Relaxed structures from a DFT study of La on Zr's site next to Sc on Hf's site in HfZrO4 (Pc); polar orthorhombic phase, Hf and Zr in alternate (001) planes

They can include metastable forms, forms that only their symmetry keeps from distorting, and reference structures, such as a clean host or a free molecule. Many lattices were held, and may come from another functional. Learned potentials proposed many of the starting structures, and made any amorphous part.

A supercell with the defect (51 Hf, 1 La, 208 O, 1 Sc and 51 Zr atoms), relaxed in r2SCAN:
312
Lattice="-5.2654 -15.1533 0.008 0.0231 5.0511 -15.2342 15.7886 0 5.0542" pbc="T T T"
O -3.825 -10.289 -13.962
O -1.195 -4.873 -13.946
O 1.44 -0.197 -13.943
O -1.19 0.202 -13.945
O 0.713 -7.94 -13.422
O -1.929 -7.217 -13.406
O 0.717 -2.91 -13.376
O 0.706 2.167 -13.412
O 3.34 2.889 -13.422
O -1.973 -2.126 -13.316
Zr -2.774 -8.919 -12.685
Zr 2.494 -8.939 -12.687
Zr -0.136 -6.248 -12.669
Zr -2.776 -3.866 -12.669
Zr 2.513 -3.864 -12.67
Zr -0.145 -1.189 -12.688
Zr 5.129 -1.176 -12.689
Zr 2.485 1.196 -12.681
Zr 5.125 3.864 -12.701
O -4.021 -10.297 -11.409
O 1.246 -10.301 -11.415
O -1.388 -9.917 -11.419
O 3.878 -9.916 -11.414
O 1.247 -5.246 -11.4
O 6.512 -5.237 -11.418
O -1.389 -4.864 -11.405
O 3.882 -4.868 -11.401
O 1.239 -0.193 -11.402
O 6.511 -0.189 -11.419
O 3.876 0.187 -11.423
O 9.146 0.19 -11.426
O 11.774 4.86 -11.428
O -3.342 -7.915 -10.858
O 1.923 -7.914 -10.87
O 7.188 -7.908 -10.875
O -0.712 -7.251 -10.864
O 4.561 -7.246 -10.863
O 1.938 -2.861 -10.855
O 7.186 -2.855 -10.875
O 4.553 -2.197 -10.886
O 9.812 -2.194 -10.875
O 1.921 2.189 -10.866
O 7.196 2.189 -10.868
O 12.456 2.192 -10.872
O 4.557 2.853 -10.879
O 9.824 2.859 -10.874
O -0.7 -2.189 -10.846
Hf -2.44 -11.273 -10.156
Hf 0.19 -8.939 -10.158
Hf 5.457 -8.932 -10.164
Hf 10.718 -8.927 -10.171
Hf 2.822 -6.228 -10.153
Hf 8.09 -6.224 -10.168
Hf 0.192 -3.883 -10.155
Hf 5.455 -3.877 -10.16
Hf 10.724 -3.877 -10.177
Hf 2.82 -1.165 -10.155
Hf 8.092 -1.17 -10.169
Hf 13.346 -1.182 -10.151
Hf 5.458 1.173 -10.163
Hf 10.731 1.171 -10.177
Hf 8.092 3.878 -10.16
Hf 13.354 3.872 -10.18
Hf -2.445 -6.224 -10.148
Hf 0.187 1.169 -10.15
O -3.837 -10.298 -8.894
O 1.435 -10.293 -8.895
O 6.704 -10.293 -8.902
O -1.197 -9.922 -8.913
O 4.076 -9.913 -8.896
O 9.332 -9.906 -8.902
O 1.441 -5.241 -8.894
O 6.703 -5.241 -8.903
O 11.964 -5.239 -8.905
O -1.195 -4.865 -8.901
O 4.072 -4.859 -8.9
O 9.331 -4.858 -8.906
O 1.44 -0.187 -8.887
O 6.702 -0.197 -8.9
O 11.954 -0.185 -8.9
O 4.073 0.192 -8.903
O 9.332 0.196 -8.906
O 11.227 -7.935 -8.352
O 11.221 -2.891 -8.354
O 3.337 2.876 -8.364
O 13.86 2.894 -8.351
O 0.684 -7.954 -8.343
O 5.971 -7.942 -8.346
O -1.939 -7.218 -8.342
O 3.34 -7.215 -8.344
O 8.596 -7.209 -8.349
O 0.697 -2.883 -8.349
O 5.965 -2.89 -8.343
O 3.341 -2.154 -8.349
O 8.597 -2.157 -8.348
O 0.696 2.165 -8.336
O 5.973 2.153 -8.348
O 11.23 2.165 -8.347
O 8.603 2.894 -8.339
Zr -0.14 -11.294 -7.628
Zr 5.138 -11.274 -7.641
Zr -2.801 -8.917 -7.629
Zr 2.475 -8.908 -7.6
Zr 7.76 -8.918 -7.63
Zr -0.146 -6.233 -7.609
Zr 5.131 -6.229 -7.635
Zr 10.386 -6.229 -7.631
Zr 2.483 -3.852 -7.628
Zr 7.759 -3.865 -7.63
Zr -0.141 -1.187 -7.606
Zr 5.125 -1.177 -7.624
Zr 10.388 -1.183 -7.634
Zr 2.489 1.189 -7.614
Zr 7.761 1.181 -7.632
Zr 13.026 1.18 -7.634
Zr 15.648 3.871 -7.639
O -1.435 -9.958 -6.402
O 1.233 -5.211 -6.362
O -1.396 -4.848 -6.369
O 3.886 -4.838 -6.362
O 11.778 -0.2 -6.351
O 1.287 -10.369 -6.326
O -4.042 -10.3 -6.334
O 6.514 -10.299 -6.344
O 3.9 -9.894 -6.33
O 9.138 -9.91 -6.348
O 6.514 -5.241 -6.346
O 11.765 -5.244 -6.347
O 9.14 -4.852 -6.346
O 1.233 -0.182 -6.337
O 6.511 -0.186 -6.34
O 3.874 0.192 -6.346
O 9.149 0.199 -6.347
O 14.404 0.2 -6.34
O 1.895 -7.867 -5.861
O -3.349 -12.971 -5.774
O -0.72 -12.307 -5.808
O -3.378 -7.907 -5.822
O 7.191 -7.914 -5.794
O -0.72 -7.194 -5.78
O 4.569 -7.232 -5.796
O 9.813 -7.241 -5.807
O 12.446 -2.871 -5.781
O 1.914 -2.824 -5.819
O 7.197 -2.85 -5.799
O -0.715 -2.181 -5.779
O 4.56 -2.181 -5.793
O 9.819 -2.179 -5.793
O 7.214 2.183 -5.789
O 12.439 2.192 -5.801
O 9.81 2.873 -5.793
O 15.08 2.861 -5.804
Sc 0.081 -8.968 -5.291
Hf 2.821 -6.207 -5.159
Hf -2.447 -11.274 -5.078
Hf 2.881 -11.286 -5.114
Hf 8.086 -11.276 -5.092
Hf 5.461 -8.926 -5.094
Hf 10.708 -8.932 -5.104
Hf -2.457 -6.213 -5.093
Hf 8.088 -6.221 -5.097
Hf 0.176 -3.875 -5.073
Hf 5.463 -3.864 -5.099
Hf 10.711 -3.875 -5.089
Hf 2.818 -1.162 -5.094
Hf 8.084 -1.159 -5.089
Hf 13.356 -1.179 -5.1
Hf 0.183 1.17 -5.076
Hf 5.46 1.192 -5.091
Hf 10.728 1.152 -5.103
O 1.534 -5.137 -3.896
O -1.275 -4.8 -3.869
O -3.87 -10.323 -3.822
O 6.703 -10.291 -3.819
O -1.236 -9.965 -3.846
O 4.091 -9.902 -3.785
O 9.323 -9.912 -3.829
O 6.712 -5.231 -3.826
O 11.958 -5.243 -3.829
O 9.33 -4.862 -3.824
O 4.108 -4.842 -3.83
O 1.432 -0.193 -3.82
O 6.702 -0.153 -3.814
O 11.958 -0.193 -3.836
O 4.079 0.217 -3.818
O 9.326 0.21 -3.824
O 14.594 0.188 -3.825
O 1.363 -10.04 -3.685
O -2.014 -7.318 -3.35
O 0.73 -12.88 -3.309
O 8.581 -12.27 -3.271
O 3.296 -12.205 -3.265
O 0.917 -8.664 -3.337
O 5.935 -7.932 -3.276
O 11.203 -7.937 -3.297
O 3.25 -7.151 -3.309
O 8.579 -7.211 -3.274
O 0.695 -2.881 -3.252
O 5.971 -2.873 -3.273
O 11.21 -2.888 -3.271
O 8.588 -2.151 -3.274
O 13.852 -2.16 -3.277
O 3.336 -2.133 -3.274
O 11.214 2.148 -3.285
O -4.582 -12.999 -3.244
O -1.944 -12.279 -3.24
Zr 10.375 -11.286 -2.556
Zr -2.822 -8.958 -2.558
Zr 5.13 -6.195 -2.582
Zr 7.759 -3.86 -2.552
Zr 13.012 -3.866 -2.561
Zr 5.12 -1.171 -2.551
Zr 10.38 -1.183 -2.55
Zr 13.02 1.171 -2.552
Zr -2.792 -13.977 -2.534
Zr -0.203 -11.263 -2.493
Zr 5.151 -11.318 -2.537
Zr 7.745 -8.913 -2.55
La -0.009 -6.436 -2.541
Zr 10.379 -6.235 -2.549
Zr 2.509 -3.833 -2.541
Zr -0.153 -1.184 -2.531
Zr 7.755 1.201 -2.546
Zr 2.791 -8.81 -2.297
O 6.516 -10.299 -1.258
O 9.121 -9.906 -1.273
O 6.494 -5.257 -1.266
O 11.753 -5.235 -1.275
O 3.92 -4.867 -1.264
O 9.125 -4.857 -1.268
O 1.224 -0.174 -1.258
O 6.498 -0.183 -1.272
O 11.764 -0.198 -1.273
O 3.868 0.202 -1.261
O 9.124 0.182 -1.274
O 14.389 0.192 -1.27
O 1.308 -10.3 -1.21
O 3.953 -10.008 -1.173
O -1.403 -9.906 -1.246
O 1.346 -5.136 -1.195
O -1.402 -4.87 -1.215
O 4.388 -7.408 -0.887
O 1.791 -7.794 -0.776
O -3.352 -12.964 -0.69
O 1.907 -12.984 -0.706
O 7.17 -12.962 -0.728
O -0.721 -12.284 -0.691
O 4.532 -12.349 -0.73
O 9.805 -12.293 -0.722
O 7.141 -7.894 -0.721
O 9.787 -7.246 -0.73
O 7.182 -2.862 -0.721
O 12.44 -2.86 -0.725
O 1.906 -2.798 -0.718
O -0.722 -2.185 -0.697
O 4.548 -2.184 -0.721
O 9.808 -2.192 -0.721
O -0.793 -7.321 -0.481
Hf 0.171 -13.99 0.006
Hf 5.448 -14.002 -0.002
Hf -2.473 -11.278 0.019
Hf 2.806 -11.328 0.035
Hf 8.08 -11.282 -0.013
Hf 5.475 -8.951 0.022
Hf 10.696 -8.934 -0.028
Hf 2.816 -6.158 0.008
Hf 8.076 -6.216 -0.009
Hf 0.175 -3.868 0.004
Hf 5.457 -3.863 -0.01
Hf 10.71 -3.878 -0.008
Hf 2.808 -1.153 -0.002
Hf 8.079 -1.171 -0.013
Hf 13.343 -1.183 -0.007
Hf 0.185 -8.986 0.062
O 9.303 -9.916 1.246
O 14.586 0.193 1.247
O -1.21 -14.957 1.272
O 1.439 -10.304 1.302
O 6.691 -10.294 1.262
O 4.062 -9.921 1.29
O 11.928 -5.268 1.253
O 6.684 -5.238 1.255
O 4.057 -4.86 1.251
O 9.314 -4.861 1.252
O 6.682 -0.197 1.251
O 11.953 -0.197 1.252
O 9.319 0.179 1.252
O 5.95 -12.994 1.806
O 3.323 -12.286 1.834
O 8.576 -12.27 1.805
O 11.169 -7.971 1.801
O 5.951 -7.923 1.795
O 3.332 -7.228 1.769
O 8.571 -7.21 1.806
O 5.952 -2.889 1.811
O 11.224 -2.896 1.803
O 8.584 -2.166 1.805
O 13.841 -2.148 1.823
Zr 7.739 -13.978 2.533
Zr 10.36 -11.292 2.52
Zr 7.748 -8.915 2.537
Zr 10.377 -6.241 2.526
Zr 7.744 -3.869 2.533
Zr 13.035 -3.903 2.516
Zr 10.379 -1.199 2.53
Zr 5.112 -11.295 2.552
O 11.744 -10.315 3.81
O 9.119 -9.912 3.808
O 11.753 -5.243 3.805
O 14.382 0.194 3.807
O 12.403 -7.907 4.331
O 9.795 -12.294 4.358

A supercell with the defect (51 Hf, 208 O, 1 Sc and 52 Zr atoms, charge -1), relaxed in r2SCAN:
312
Lattice="-5.2654 -15.1533 0.008 0.0231 5.0511 -15.2342 15.7886 0 5.0542" pbc="T T T"
O -3.818 -10.295 -13.961
O 1.447 -0.189 -13.972
O -1.185 0.195 -13.962
O -1.179 -4.841 -13.945
O 0.72 -7.936 -13.428
O -1.902 -7.229 -13.364
O 0.713 -2.882 -13.416
O -1.924 -2.162 -13.411
O 0.708 2.166 -13.417
O 3.343 2.884 -13.419
Zr -2.764 -8.909 -12.69
Zr 2.494 -8.917 -12.7
Zr -0.153 -6.235 -12.702
Zr -2.769 -3.891 -12.712
Zr 2.489 -3.869 -12.699
Zr -0.139 -1.19 -12.694
Zr 5.129 -1.184 -12.701
Zr 2.495 1.182 -12.697
Zr 5.131 3.869 -12.702
O -4.024 -10.297 -11.4
O 1.245 -10.293 -11.412
O -1.386 -9.913 -11.41
O 3.877 -9.911 -11.417
O 1.244 -5.242 -11.412
O 6.501 -5.24 -11.42
O -1.39 -4.859 -11.399
O 3.874 -4.859 -11.417
O 1.244 -0.192 -11.413
O 6.509 -0.19 -11.421
O 3.877 0.191 -11.418
O 9.14 0.195 -11.423
O 11.775 4.86 -11.428
O 1.928 -7.912 -10.867
O 7.185 -7.911 -10.878
O 4.556 -7.242 -10.869
O 1.925 -2.86 -10.864
O 7.185 -2.857 -10.874
O -0.705 -2.191 -10.858
O 4.557 -2.19 -10.869
O 9.819 -2.192 -10.885
O 1.926 2.189 -10.866
O 7.192 2.193 -10.875
O 12.455 2.195 -10.879
O 4.559 2.858 -10.87
O 9.824 2.862 -10.876
O -3.338 -7.916 -10.848
O -0.7 -7.238 -10.842
Hf -2.443 -11.273 -10.156
Hf 0.191 -8.928 -10.156
Hf 5.456 -8.93 -10.165
Hf 10.738 -8.918 -10.177
Hf -2.439 -6.225 -10.152
Hf 2.82 -6.221 -10.162
Hf 8.084 -6.224 -10.169
Hf 0.189 -3.884 -10.157
Hf 5.453 -3.878 -10.164
Hf 10.728 -3.888 -10.173
Hf 2.822 -1.173 -10.161
Hf 8.092 -1.174 -10.169
Hf 13.357 -1.173 -10.171
Hf 0.19 1.171 -10.158
Hf 5.457 1.172 -10.164
Hf 10.722 1.174 -10.171
Hf 8.089 3.88 -10.168
Hf 13.359 3.882 -10.175
O -3.827 -10.294 -8.884
O 1.439 -10.294 -8.892
O 6.704 -10.291 -8.901
O -1.195 -9.911 -8.891
O 4.071 -9.91 -8.895
O 9.335 -9.912 -8.904
O 1.437 -5.242 -8.891
O 6.697 -5.242 -8.9
O 11.941 -5.231 -8.905
O -1.195 -4.86 -8.882
O 4.067 -4.859 -8.896
O 9.322 -4.853 -8.908
O 1.437 -0.192 -8.892
O 6.704 -0.192 -8.9
O 11.971 -0.183 -8.908
O 4.07 0.191 -8.897
O 9.337 0.191 -8.904
O 11.23 -7.942 -8.351
O 8.599 -7.213 -8.353
O 11.236 -2.873 -8.359
O 8.597 -2.162 -8.35
O 11.229 2.165 -8.351
O 8.597 2.888 -8.351
O 13.864 2.888 -8.357
O 0.701 -7.941 -8.336
O 5.966 -7.937 -8.348
O -1.933 -7.213 -8.33
O 3.332 -7.213 -8.341
O 0.697 -2.889 -8.336
O 5.963 -2.888 -8.345
O 3.331 -2.163 -8.343
O 0.698 2.163 -8.343
O 5.965 2.162 -8.349
O 3.331 2.888 -8.347
Zr -0.145 -11.286 -7.617
Zr 5.121 -11.285 -7.62
Zr -2.778 -8.919 -7.612
Zr 2.489 -8.918 -7.616
Zr 7.759 -8.917 -7.629
Zr -0.145 -6.237 -7.612
Zr 5.12 -6.234 -7.623
Zr 10.398 -6.223 -7.647
Zr 2.487 -3.866 -7.616
Zr 7.755 -3.868 -7.628
Zr -0.145 -1.184 -7.613
Zr 5.12 -1.182 -7.619
Zr 10.391 -1.184 -7.63
Zr 2.488 1.185 -7.619
Zr 7.754 1.183 -7.625
Zr 13.022 1.185 -7.632
Zr 15.656 3.874 -7.64
O 11.766 -0.189 -6.35
O 14.398 0.19 -6.352
O -4.03 -10.29 -6.33
O 1.236 -10.293 -6.335
O 6.502 -10.292 -6.342
O -1.396 -9.911 -6.337
O 3.868 -9.911 -6.337
O 9.134 -9.911 -6.346
O 1.237 -5.241 -6.334
O 6.503 -5.242 -6.342
O 11.771 -5.247 -6.347
O -1.397 -4.863 -6.326
O 3.869 -4.861 -6.339
O 9.139 -4.858 -6.35
O 1.236 -0.192 -6.333
O 6.501 -0.19 -6.341
O 3.865 0.189 -6.339
O 9.133 0.193 -6.345
O -3.351 -12.958 -5.795
O -0.713 -12.298 -5.8
O -3.346 -7.908 -5.788
O 1.92 -7.91 -5.789
O 7.183 -7.91 -5.796
O -0.711 -7.244 -5.782
O 4.552 -7.243 -5.792
O 9.817 -7.242 -5.801
O 1.919 -2.858 -5.787
O 7.185 -2.86 -5.794
O 12.447 -2.86 -5.807
O -0.715 -2.193 -5.784
O 4.552 -2.193 -5.793
O 9.816 -2.19 -5.799
O 7.187 2.193 -5.799
O 12.449 2.192 -5.802
O 9.818 2.861 -5.799
O 15.081 2.858 -5.808
Hf -2.447 -11.273 -5.08
Hf 2.814 -11.274 -5.078
Hf 8.083 -11.275 -5.091
Hf 0.183 -8.935 -5.073
Hf 5.45 -8.93 -5.085
Hf 10.714 -8.926 -5.096
Hf -2.447 -6.23 -5.065
Hf 2.816 -6.224 -5.08
Hf 8.088 -6.223 -5.094
Hf 0.185 -3.88 -5.076
Hf 5.45 -3.878 -5.085
Hf 10.72 -3.878 -5.097
Hf 2.816 -1.167 -5.074
Hf 8.082 -1.172 -5.089
Hf 13.345 -1.179 -5.1
Hf 0.188 1.175 -5.077
Hf 5.448 1.175 -5.08
Hf 10.714 1.172 -5.093
O -3.828 -10.292 -3.816
O 1.435 -10.287 -3.815
O 6.698 -10.293 -3.823
O -1.203 -9.919 -3.82
O 4.067 -9.911 -3.817
O 9.328 -9.911 -3.826
O 1.432 -5.241 -3.814
O 6.696 -5.245 -3.822
O 11.962 -5.241 -3.829
O -1.2 -4.86 -3.806
O 4.064 -4.862 -3.819
O 9.329 -4.86 -3.828
O 1.434 -0.182 -3.809
O 6.7 -0.194 -3.821
O 11.962 -0.192 -3.83
O 4.073 0.182 -3.82
O 9.33 0.189 -3.827
O 14.594 0.19 -3.833
O -4.578 -12.98 -3.269
O 0.702 -12.987 -3.271
O -1.935 -12.276 -3.288
O 3.331 -12.266 -3.266
O 8.588 -12.265 -3.273
O 0.694 -7.937 -3.264
O 5.957 -7.941 -3.267
O 11.221 -7.938 -3.277
O -1.939 -7.219 -3.255
O 3.327 -7.215 -3.265
O 8.59 -7.214 -3.273
O 0.692 -2.886 -3.262
O 5.957 -2.891 -3.269
O 11.222 -2.889 -3.275
O 3.325 -2.169 -3.267
O 8.59 -2.164 -3.271
O 13.854 -2.164 -3.279
O 11.223 2.162 -3.276
Zr 10.38 -11.285 -2.552
Zr 10.38 -6.233 -2.552
Zr 13.013 -3.87 -2.553
Zr 10.379 -1.184 -2.55
Zr 13.013 1.182 -2.557
Zr -2.79 -13.945 -2.505
Zr -0.169 -11.289 -2.515
Zr 5.116 -11.285 -2.544
Zr -2.776 -8.941 -2.511
Zr 2.479 -8.921 -2.537
Zr 7.749 -8.919 -2.546
Zr -0.156 -6.241 -2.531
Zr 5.113 -6.236 -2.543
Zr 2.481 -3.869 -2.538
Zr 7.746 -3.869 -2.549
Zr -0.149 -1.18 -2.536
Zr 5.112 -1.183 -2.543
Zr 7.743 1.186 -2.548
O 1.243 -10.301 -1.256
O 6.497 -10.293 -1.265
O -1.372 -9.883 -1.265
O 3.867 -9.911 -1.26
O 9.127 -9.911 -1.268
O 1.227 -5.241 -1.257
O 6.494 -5.242 -1.264
O 11.759 -5.241 -1.271
O -1.406 -4.858 -1.25
O 3.859 -4.867 -1.261
O 9.126 -4.86 -1.269
O 1.223 -0.212 -1.251
O 6.491 -0.19 -1.264
O 11.759 -0.191 -1.272
O 3.856 0.171 -1.263
O 9.127 0.188 -1.269
O 14.391 0.189 -1.277
O -3.381 -12.977 -0.731
O 1.923 -12.967 -0.712
O 7.176 -12.962 -0.72
O -0.715 -12.324 -0.75
O 4.546 -12.293 -0.716
O 9.806 -12.296 -0.729
O 1.906 -7.912 -0.715
O 7.176 -7.911 -0.718
O -0.716 -7.232 -0.698
O 4.544 -7.244 -0.712
O 9.808 -7.242 -0.724
O 1.91 -2.865 -0.709
O 7.176 -2.859 -0.719
O 12.442 -2.859 -0.725
O -0.726 -2.195 -0.707
O 4.54 -2.202 -0.716
O 9.809 -2.193 -0.721
Hf 0.167 -13.971 -0.005
Hf 5.441 -13.98 -0.008
Sc -2.452 -11.289 0.023
Hf 2.807 -11.274 -0.006
Hf 8.078 -11.276 -0.01
Hf 0.157 -8.948 -0.005
Hf 5.442 -8.932 -0.007
Hf 10.712 -8.928 -0.012
Hf 2.803 -6.23 -0.004
Hf 8.076 -6.225 -0.011
Hf 0.175 -3.88 0.001
Hf 5.44 -3.881 -0.008
Hf 10.708 -3.879 -0.014
Hf 2.805 -1.174 -0.003
Hf 8.071 -1.17 -0.011
Hf 13.341 -1.172 -0.018
O 11.958 -5.237 1.248
O 11.954 -0.19 1.248
O 14.588 0.19 1.241
O -1.206 -14.968 1.265
O 1.422 -10.293 1.261
O 6.689 -10.294 1.256
O 4.055 -9.911 1.259
O 9.324 -9.911 1.254
O 6.69 -5.243 1.256
O 4.056 -4.862 1.259
O 9.323 -4.862 1.252
O 6.693 -0.196 1.259
O 9.322 0.19 1.251
O 5.947 -12.992 1.808
O 3.321 -12.266 1.811
O 8.578 -12.267 1.8
O 5.947 -7.939 1.809
O 11.218 -7.928 1.787
O 3.318 -7.214 1.814
O 8.579 -7.215 1.804
O 5.951 -2.889 1.808
O 11.214 -2.886 1.803
O 8.584 -2.164 1.807
O 13.846 -2.162 1.798
Zr 7.742 -13.968 2.529
Zr 5.104 -11.286 2.534
Zr 10.382 -11.278 2.535
Zr 7.739 -8.92 2.532
Zr 10.376 -6.241 2.529
Zr 7.74 -3.869 2.53
Zr 13.005 -3.867 2.526
Zr 10.372 -1.182 2.527
O 11.716 -10.246 3.775
O 9.099 -9.914 3.811
O 11.749 -5.236 3.805
O 14.385 0.192 3.799
O 9.788 -12.292 4.354
O 12.431 -7.895 4.352
